DFT results

ωB97M-V/SMD//B3LYP-D4 run on second intermediate (Int2) in aqueous F⁻ cleavage of the Si-Ge bond in the Si(OH)F2-GeH3 SiGe cluster model, 3 further explicit waters, etchant at 1 mol/L, associative path; at this point: with the bond broken and a new group on the center finished: partial charge on the central Si from IAO population analysis = 2.12 e, leaving-germanium IAO charge = -0.39 e
ωB97M-V/SMD//B3LYP-D4 run on intermediate 2 for NH3-aided hydrolysis of the Si–Ge bond of SiH2(OH)–GeH3, a cluster model of SiGe, in water, 3 further explicit waters, etchant at 1 mol/L, associative path; at this point: with the bond broken and a new group on the center finished: partial charge on the central Si from IAO population analysis = 1.36 e, leaving-germanium IAO charge = -0.37 e
ωB97M-V/SMD//B3LYP-D4 run on the fourth transition state in the aqueous cleavage of the Si-Ge bond of SiF3-Ge(SiH3)3 (a cluster model of SiGe) by HF2⁻, 3 further explicit waters, etchant at 1 mol/L, associative path; at this point: H transfer finished: partial charge on the central Si from IAO population analysis = 2.10 e, leaving-germanium IAO charge = -0.46 e
ωB97M-V/SMD//B3LYP-D4 run on fourth first-order saddle point for rupture of the Si-Ge bond of the SiF3-Ge(SiH3)3 cluster (a model of SiGe) by F⁻ in aqueous solution, 3 further explicit waters, etchant at 1 mol/L, associative path; at this point: H transfer finished: partial charge on the central Si from IAO population analysis = 2.07 e, leaving-germanium IAO charge = -0.59 e
ωB97M-V/SMD//B3LYP-D4 run on second intermediate in the aqueous cleavage of the Si-Si bond of SiH2(OH)-SiH3 (a cluster model of silicon) by F⁻ with NH4⁺, 3 further explicit waters, etchant at 1 mol/L, its parts already together, associative path; at this point: with the bond broken and a new group on the center finished: partial charge on the central Si from IAO population analysis = 1.42 e, leaving-silicon IAO charge = -0.20 e, Si-F WBO (newly formed bond) = 0.59
ωB97M-V/SMD//B3LYP-D4 run on third transition state in the aqueous cleavage of the Si-Si bond of Si(OH)3-SiF3 (a cluster model of silicon) by water, 3 further explicit waters, in pure water, associative path; at this point: H transfer finished: partial charge on the central Si from IAO population analysis = 1.95 e, leaving-silicon IAO charge = 1.30 e
ωB97M-V/SMD//B3LYP-D4 run on the third transition state in the aqueous cleavage of the Si-Si bond of SiF3-SiH2OH (a cluster model of silicon) by water, 3 further explicit waters, in pure water, associative path; at this point: 2 H transfers finished: partial charge on the central Si from IAO population analysis = 2.14 e, leaving-silicon IAO charge = 0.08 e
ωB97M-V/SMD//B3LYP-D4 run on third intermediate in the aqueous cleavage of the Si-Si bond of Si(SiH3)F2-SiH3 (a cluster model of silicon) by F⁻, 6 further explicit waters, etchant at 1 mol/L, associative path; at this point: with the bond broken and a new group on the center finished: partial charge on the central Si from IAO population analysis = 1.65 e, leaving-silicon IAO charge = -0.26 e, Si-O WBO (newly formed bond) = 0.68
ωB97M-V/SMD//B3LYP-D4 run on the third intermediate in the aqueous cleavage of the Si-Si bond of Si(OH)3-SiF3 (a cluster model of silicon) by OH⁻, 3 further explicit waters, etchant at 1 mol/L, associative path; at this point: with the bond broken and a new group on the center finished: partial charge on the central Si from IAO population analysis = 1.88 e, leaving-silicon IAO charge = 1.03 e
ωB97M-V/SMD//B3LYP-D4 run on the third transition state in the aqueous cleavage of the Si-Ge bond of Si(OH)-Ge at a corner of a ten-atom cage cut from silicon and capped with H, as on a (111) face, with Si elsewhere (a cluster model of SiGe) by F⁻, 3 further explicit waters, etchant at 1 mol/L, associative path; at this point: H transfer finished: partial charge on the central Si from IAO population analysis = 1.15 e, leaving-germanium IAO charge = -0.17 e
ωB97M-V/SMD//B3LYP-D4 run on third intermediate (INT3) in the aqueous cleavage of the Si-Ge bond of SiF3-Ge(SiH3)3, a cluster model of SiGe, by the OH⁻ anion, 3 further explicit waters, etchant at 1 mol/L, associative path; at this point: with the bond broken and a new group on the center finished: partial charge on the central Si from IAO population analysis = 2.03 e, leaving-germanium IAO charge = -0.63 e
ωB97M-V/SMD//B3LYP-D4 run on second intermediate of the SiH(GeH3)(OH)–GeH3 cluster (modelling SiGe) during aqueous cleavage of its Si–Ge bond by HF2⁻ with NH4⁺, 3 further explicit waters, etchant at 1 mol/L, its parts already together, associative path; at this point: with the bond broken and a new group on the center finished: partial charge on the central Si from IAO population analysis = 1.29 e, leaving-germanium IAO charge = -0.33 e, Si-F WBO (newly formed bond) = 0.60
ωB97M-V/SMD//B3LYP-D4 run on second intermediate in the aqueous cleavage of the Si-Si bond of Si(OH)F-Si on an edge of a ten-atom cage cut from silicon and capped with H, as on a (100) face (a cluster model of silicon) by NH2O⁻, 3 further explicit waters, etchant at 1 mol/L, associative path; at this point: with the bond broken and a new group on the center finished: partial charge on the central Si from IAO population analysis = 1.60 e, leaving-silicon IAO charge = -0.39 e
ωB97M-V/SMD//B3LYP-D4 run on the second intermediate in the aqueous cleavage of the Si-Si bond of Si(OH)3-Si(SiH3)(GeH3)2 (a cluster model of SiGe) by F⁻, 3 further explicit waters, etchant at 1 mol/L, associative path; at this point: with the bond broken and a new group on the center finished: partial charge on the central Si from IAO population analysis = 1.99 e, leaving-silicon IAO charge = -0.41 e, Si-F WBO (newly formed bond) = 0.61
ωB97M-V/SMD//B3LYP-D4 run on third transition state in the aqueous cleavage of the Si-H bond of Si(SiH3)3-H (a cluster model of silicon) by OH⁻, 2 further explicit waters, etchant at 1 mol/L, associative path; at this point: H transfer finished: partial charge on the central Si from IAO population analysis = 0.55 e, leaving-hydrogen IAO charge = -0.42 e
ωB97M-V/SMD//B3LYP-D4 run on the second intermediate in the aqueous cleavage of the Si-Ge bond of Si(GeH3)(OH)2-GeH3 (a cluster model of SiGe) by HF2⁻, 2 further explicit waters, etchant at 1 mol/L, associative path; at this point: with the bond broken and a new group on the center finished: partial charge on the central Si from IAO population analysis = 1.61 e, leaving-germanium IAO charge = -0.35 e, Si-F WBO (newly formed bond) = 0.60
ωB97M-V/SMD//B3LYP-D4 run on second intermediate of the SiH3–GeH3 cluster (modelling SiGe) during aqueous cleavage of its Si–Ge bond by OH⁻ with N(CH3)4⁺, 3 further explicit waters, etchant at 1 mol/L, its parts already together, associative path; at this point: with the bond broken and a new group on the center finished: partial charge on the central Si from IAO population analysis = 1.03 e, leaving-germanium IAO charge = -0.43 e, Si-O WBO (newly formed bond) = 0.76
ωB97M-V/SMD//B3LYP-D4 run on second intermediate in the aqueous cleavage of the Si-Si bond of SiF-Si across the dimer of a nine-atom cage cut from Si(100) and capped with H (a cluster model of silicon) by water, 3 further explicit waters, in pure water, associative path; at this point: with the bond broken and a new group on the center finished: partial charge on the central Si from IAO population analysis = 1.12 e, leaving-silicon IAO charge = -0.39 e, Si-O WBO (newly formed bond) = 0.72